First-principles data

[DFT-LDA] As1 O1 Y1(1 0 0) surface (space group Imm2), d_slab = 7.8 Å: surface energy = 1.04 J/m^2
[DFT-LDA] MgCrO4 (space group C2/m), P substituting for O (site 3 of 5), 1 in 32: calculated ε(lowest unoccupied) − ε(highest occupied) = 0.031 eV
[DFT-LDA] cubic Rb2TiF6, S_F, 1-in-24 replacement: net spin magnetization integrated over the cell = 1 μ_B, maximum atom-resolved spin moment = 0.950 μ_B
[r2SCAN meta-GGA] Al2 Ni1 Sc1 (space group Cmcm): V/N = 15.8 Å³ per atom
[HSE12s] Be1 Ge1 P4 Sn1 Zn1 (space group I-4) (remark: doubtful): electron effective mass m* = 0.58 m0
[r2SCAN meta-GGA] Sr2Ag4SnGe3 (space group C222): unit cell dimension a = 6.259 angstrom, length of lattice vector b = 6.287 angstrom, lattice constant c = 11.47 angstrom
[mBEEF] LaSbO4 (space group I41/a) (remark: doubtful: it includes the strain energy of another functional's geometry): ΔEf = -2.60 eV per atom
[CAM-B3LYP] Cd2Si2PAs3 (space group C2), Ge substituting for P, 1 in 4: calculated ε(lowest unoccupied) − ε(highest occupied) = 2.849 eV, net spin magnetization integrated over the cell = 1 μ_B, maximum atom-resolved spin moment = 0.247 μ_B
[rVV10] Cd1 Cl6 Rb2 Sn1(10-10) surface (space group R-3), d_slab = 4.4 Å: IP = 6.53 eV
[r2SCAN meta-GGA] Fe1 Ge1 Rh2, (100) thin film, ~8 Å thick, indexed on the ordered crystal's axes, outermost Fe replaced by Ru: D(E) averaged from about 0.2 eV below to about 0.2 eV above EF = 0.652 states/eV per atom, near-EF spin polarization = -2.05 %, maximum atom-resolved spin moment = 3.353 μ_B
[optB88-vdW] Al2 In2 N3 P1 (space group Pm), V_In (q = 0) (next to 2 N and 2 P), -2.4% biaxial epitaxial strain on (001) (ordered-phase indexing), 32-atom simulation cell, elemental phases as reference (remark: doubtful: it includes the strain energy of another functional's geometry): E_f = -2.41 eV
[HSE06 hybrid DFT] N6 Sc1 Y5 (space group C2/m), Hf_Y (site 3 of 3), 1-in-15 replacement: calculated widest DOS gap near the Fermi level EF = 0.950 eV, calculated ε(lowest unoccupied) − ε(highest occupied) = 0.000 eV